We ran r2SCAN+rVV10 on the reaction N2H4(g) → N2H3* + H* (dissociative adsorption; N2H3 goes to the Al atom and H to the N atom) at two top atoms that face each other across a trough (bare Al and bare N) on pristine (10-10) facet of AlN (slab area 1.23 nm² per cell) and found that its TS bond length of the new N-Al bond is 2.00 Å, its TS bond length of the new H-N bond is 1.43 Å, its saddle-point distance R(N···H) of the bond broken in the reaction is 1.25 Å and its lower bound on the magnitude of the TS imaginary frequency is 982 1/cm.